HSE06@PBE gives Cd3In2SiO8 (space group Cm, no. 8) a theoretical minimum direct energy gap of 1.633 eV.

GW (G0W0@PBE) predicts that GaAlN2 (space group P4/mmm, no. 123) has a theoretical minimum direct energy gap of 3.203 eV.

PBEsol+U predicts that BaPbTi2O6 (space group Amm2) (at 3 GPa) has a theoretical minimum direct energy gap of 2.557 eV.

HSE06@PBE gives BPO4 (boron phosphate) (space group I222, no. 23) ([100] axis strained by +3%, remaining dimensions unchanged) a theoretical minimum direct energy gap of 7.903 eV.

PBE0@PBE gives Na2ClBr (space group R-3m, no. 166) (ε_biax = +1% in the (10-10) plane) a theoretical minimum direct energy gap of 6.006 eV.

GGA-PBE predicts that PtP2SnSe6 (space group C2, no. 5) (ε_[001] = +0.5%, uniaxial) has a theoretical minimum direct energy gap of 0.740 eV.

GLLB-SC gives a sheet of Ge2BiSb3Te8 a theoretical minimum direct energy gap of 0.825 eV.

GW (G0W0@PBE) predicts that CaSnZr2O6 (space group P4/mmm, no. 123) has a theoretical minimum direct energy gap of 3.591 eV.